Compound; Symmetry; Case; Theory; Remark; Result
orthorhombic Ca2 Cu3 Mg1 Sn4; C222, #21; Ni-on-Cu substitution (Ni_Cu) (8-fold site), 1 in 9; AM05; -; DOS within ~0.4 eV of E_F 0.379 states/eV per atom
Ba1 Cu1 F1 S1; -; (100) slab, about 8 Å thick, with Cl for the outermost F; N12-SX; -; calculated lowest direct band-gap energy E_dir 2.832 eV
cubic La1 Po4 Y3; Pm-3m, #221; Bi-on-Po substitution (Bi_Po) (next to 2 La and 4 Y), 1 in 16; r2SCAN; -; "a-axis lattice constant 6.425 Å; avg. dopant–NN distance (6 neighbors) 3.135 Å; volume change per atom 0.030 %"
hexagonal Ni2 Zn3 Zr1; P6/mmm, #191; neutral Zr-on-Zn antisite defect (Zr_Zn), 36-atom cell; HSE06; -; DOS within ~0.4 eV of E_F 0.412 states/eV per atom
tetragonal Co1 Fe1 Ga1; I4mm, #107; (100) facet, 4.3 Å film; r2SCAN; -; net magnetization 1.58 μ_B/atom
orthorhombic Au1 Na2 O2 Rb1; Pnnm, #58; (010) facet, 10.1 Å film; HSE06; -; VBM depth below vacuum 3.18 eV
tetragonal Ba1 Ge2 Rh2; I4/mmm, #139; (101) facet, 11.8 Å film; HISS; doubtful: it includes the strain energy of another functional's geometry; surface energy σ 1.33 J m⁻²
AgCu2BiF8; I422; neutral Ag-on-Cu antisite, 24-atom cell; HSE06; -; "calculated HOMO-LUMO gap 1.620 eV; M_tot per cell 2 μ_B; largest single-site spin moment (m_max) 0.824 μ_B"
Cu7Al; Fm-3m; -; HISS; -; DOS within ~0.4 eV of E_F 0.200 states/eV per atom
tetragonal Au1 Ni1 Pd2; P4/mmm, #123; (110) facet, 3.9 Å film; HSE12; doubtful: it includes the strain energy of another functional's geometry; surface energy σ 1.26 J m⁻²
orthorhombic Au2 Cu3 Pd3; Cmmm, #65; -; r2SCAN; -; "density 13.03 g cm⁻³; mean nearest-neighbor separation 2.663 Å; a-axis lattice constant 7.458 Å; unit cell dimension b 7.843 Å; c lattice constant 3.940 Å; average nearest-neighbor distance around Cu (CN = 12) 2.729 Å"
orthorhombic Hf1 Si8 Ti2 Zr1; Pmm2, #25; Nb-on-Zr substitution (Nb_Zr), 1 in 4; r2SCAN+SOC; -; DOS within ~0.4 eV of E_F 0.278 states/eV per atom